Computed values

Crystal, Space group, Method, Result
Th2Co15Cu2, R-3m, DFT-r2SCAN, formation energy from the elements 0.0 eV per atom
rhombohedral Cu4KSb2, R-3m, DFT-r2SCAN, volume per atom 21 A^3/atom